First-principles data

InPd₃Ag₃Sb (Imm2), +2.4% equibiaxial strain in (010)
functional: vdW-DF3-opt2
density of states within about 0.2 eV of the Fermi energy: 0.385 states/eV per atom

rock-salt ZnTe (Fm-3m)
functional: DFT (r2SCAN)
density of states within about 0.2 eV of the Fermi energy: 0.470 states/eV per atom
Fermi velocity averaged over the Fermi surface: 6.049 10⁵ m/s

Tl₂TaTi₃C₂ (P3m1)
functional: GAM
density of states within about 0.2 eV of the Fermi energy: 0.382 states/eV per atom

AlPd₃ (Fm3̄m)
functional: SCAN+rVV10
density of states within about 0.2 eV of the Fermi energy: 0.364 states/eV per atom
Fermi velocity averaged over the Fermi surface: 6.617 10⁵ m/s

GeSi₄C (Imm2), +0.8% [010] uniaxial strain
functional: DFT (PBEsol)
density of states within about 0.2 eV of the Fermi energy: 0.044 states/eV per atom
elastic strain energy: 0.626 meV per atom
σ_uniaxial (tensile > 0): 1.575 GPa

SnInS (R3̄m)
functional: optPBE-vdW
density of states within about 0.2 eV of the Fermi energy: 0.155 states/eV per atom

GaNi₅P (P4/mmm), -1% equibiaxial strain in (100)
functional: DFT (r2SCAN)
density of states within about 0.2 eV of the Fermi energy: 0.166 states/eV per atom
elastic strain energy: 2.350 meV per atom
⟨σ∥⟩ (tension positive): -3.382 GPa

Ag₂Cu₇ (P3̄1m)
functional: WC
remark: doubtful
density of states within about 0.2 eV of the Fermi energy: 0.259 states/eV per atom